Calculations on PdCuAsO (P4/nmm) (temp. 300 K) with r2SCAN yield a phonon frequency at 50% of cumulative κ_lat (grain size 100 nm) of 83 cm^-1 and a phonon frequency at 90% of cumulative κ_lat (grain size 100 nm) of 233 cm^-1.
With r2SCAN, we obtain for BiPdSbO6 (P312) (temp. 600 K) a phonon frequency at 50% of cumulative κ_lat (grain size 100 nm) of 77 cm^-1 and a phonon frequency at 90% of cumulative κ_lat (grain size 100 nm) of 272 cm^-1.
With r2SCAN, we obtain for BaRuIrO6 (P312) (temp. 300 K) a phonon frequency at 50% of cumulative κ_lat (grain size 100 nm) of 69 cm^-1 and a phonon frequency at 90% of cumulative κ_lat (grain size 100 nm) of 264 cm^-1.
Calculations on Ca8N4Se (F-43m) (at 300 K) with r2SCAN yield a phonon frequency at 50% of cumulative κ_lat (grain size 100 nm) of 47 cm^-1 and a phonon frequency at 90% of cumulative κ_lat (grain size 100 nm) of 173 cm^-1.